## gas-phase reaction HfI4 + Si(NH2)(OSiH3)3 → Hf(NH2)I3 + SiI(OSiH3)3, second reactant: a molecular model of an amino group on oxide; surface modeled: silicon oxynitride
PW6B95-D3(BJ)//ωB97X-D3(BJ) results
remark: not checked against measurements; the pair has a much lower bound form, so the molecule may stay on the site instead
enthalpy of reaction at 298 K: 53.6 kJ/mol

## the gas-phase oxidative addition RhCl(CO) + NH3 → RhH(NH2)Cl(CO)
r²SCAN-D4//ωB97X-D3(BJ) results
remark: the same calculation in ωB97M-V missed its lab check on transition metals' reaction enthalpies
enthalpy of reaction at 298 K: -65.5 kJ/mol

## Zn(C2H5)2 + AlI3 → Zn(C2H5)I + Al(C2H5)I2 (gas-phase ligand exchange)
PBE0-D3(BJ)//ωB97X-D3(BJ) results
remark: not checked against measurements
enthalpy of reaction at 298 K: -52.7 kJ/mol

## gas-phase reaction GaMe3 + H2O → GaMe2(OH) + CH4
ωB97M-V//PBE0-D3(BJ) results
remark: not checked against measurements
reaction enthalpy at 298 K: -83.8 kJ/mol
ΔG (298 K, 1 bar): -82 kJ/mol
ΔG (500 K, 1 bar): -81 kJ/mol
ΔG (700 K, 1 bar): -81 kJ/mol